r²SCAN+U run on RhVO4 (space group Cc, No. 9) finished: E_form = -1.8 eV per atom
DFT (PBEsol) run on Dy3MgThS7 (space group Cm, No. 8) finished: E_form = -2.0 eV per atom